PBEsol predicts that CoCu4In [Pm] has an electronic DOS in a window of about ±0.2 eV centered on the Fermi energy of 0.628 states/eV per atom, a spin polarization P close to the Fermi level of -43.33 % and a maximum site-projected spin moment of 1.263 μB. PBEsol gives Hf4RhZr [P4/mmm] (uniaxial strain ∥ [001]: +1%, transverse dimensions constant) an optical reflectance for 589 nm light of 54.56 %, an optical constant n at 589 nm of 3.251, an extinction coefficient k at 589 nm of 3.248, an optical constant n at 193 nm of 1.296 and an extinction coefficient k at 193 nm of 2.316. PBEsol gives CuV3O8 [C2/m] an electronic DOS in a window of about ±0.4 eV centered on the Fermi energy of 0.358 states/eV per atom and a maximum site-projected spin moment of 0.176 μB. GFN1-xTB (tight binding) predicts that MoS7TeW3 [P3m1] (remark: doubtful: it relaxed to a cell whose proportions differ from the given one's by over 8%) has a bulk modulus K of 66 GPa.